r2SCAN predicts that MgAuIn (space group Pnma) has a density ρ of 9.02 g cm⁻³, an energy above the convex hull of competing phases of 9 meV/atom, a cohesion energy of 2.92 eV/atom and a total DOS at the Fermi energy of 0.30 per eV per atom.
HSEsol gives SnTaSe₂ (space group P6₃/mmc) a density ρ of 8.40 g cm⁻³ and an energy above the convex hull of competing phases of 14 meV/atom.
PBE gives Ti₅SnS₄ (space group P6̄m2) a density ρ of 5.02 g cm⁻³, an energy above the convex hull of competing phases of 114 meV/atom, a cohesion energy of 5.33 eV/atom and a total DOS at the Fermi energy of 0.31 per eV per atom.
r2SCAN gives AgF₂ (space group Cmce) a density ρ of 5.79 g cm⁻³, an energy above the convex hull of competing phases of -63 meV/atom and a cohesion energy of 2.87 eV/atom. Experimentally, AgF2 (Pbca) has a density of 5.942 g/cm³ (293 K).
r2SCAN predicts that Nb₂Ru₃Ge₂ (space group R3m) has a density ρ of 9.49 g cm⁻³, an energy above the convex hull of competing phases of -60 meV/atom and a cohesion energy of 6.11 eV/atom.
r2SCAN gives CaTa₂O₆ (space group Aea2) a density ρ of 7.36 g cm⁻³, an energy above the convex hull of competing phases of 31 meV/atom and a cohesion energy of 7.15 eV/atom.
r2SCAN+rVV10 predicts that PdSiBr₇ (space group P1̄) (without spin polarization) has a density ρ of 4.16 g cm⁻³, a cohesion energy of 2.79 eV/atom and a total DOS at the Fermi energy of 0.717 per eV per atom.
PBE gives Hf2Rh5AlB2 (space group P4/mbm) a density ρ of 11.30 g cm⁻³, an energy above the convex hull of competing phases of 52 meV/atom, a cohesion energy of 6.62 eV/atom and a total DOS at the Fermi energy of 0.41 per eV per atom.
PBE predicts that AgF₄ (space group P2₁/c) has a density ρ of 3.68 g cm⁻³, an energy above the convex hull of competing phases of 36 meV/atom, a cohesion energy of 2.22 eV/atom and a total DOS at the Fermi energy of 0.69 per eV per atom.
r2SCAN predicts that Ti₃InN (space group Cmcm) has a density ρ of 6.04 g cm⁻³, a cohesion energy of 5.25 eV/atom and a total DOS at the Fermi energy of 0.66 per eV per atom. Measurements on Ti3InN (cubic, Pm-3m) find a density of 6.15 g/cm³ (X-ray density).
r2SCAN+U gives Ag₂NiF₆ (space group I4̄) a density ρ of 5.21 g cm⁻³ and an energy above the convex hull of competing phases of 109 meV/atom.
r2SCAN predicts that NbNiOs₂ (space group P4/mmm) has a density ρ of 15.79 g cm⁻³, a cohesion energy of 6.99 eV/atom and a total DOS at the Fermi energy of 0.724 per eV per atom.
r2SCAN gives BaCu₂Ge₂ (space group P4/nmm) a density ρ of 6.79 g cm⁻³, an energy above the convex hull of competing phases of 78 meV/atom, a cohesion energy of 3.82 eV/atom and a total DOS at the Fermi energy of 0.49 per eV per atom.
r2SCAN predicts that B19 AuCd (space group Pmma) has a density ρ of 13.65 g cm⁻³, an energy above the convex hull of competing phases of -4 meV/atom, a cohesion energy of 2.46 eV/atom and a total DOS at the Fermi energy of 0.25 per eV per atom. In experiments on AuCd (trigonal, P31m), the density is 14.02 g/cm³ (298 K, X-ray density, X-ray diffraction).
r2SCAN predicts that KPdO3 (space group R-3) has a density ρ of 4.40 g cm⁻³, a cohesion energy of 3.43 eV/atom and a total DOS at the Fermi energy of 0.12 per eV per atom.
HSE06 gives Cu2MnGaTe4 (space group I-42m) a density ρ of 5.60 g cm⁻³.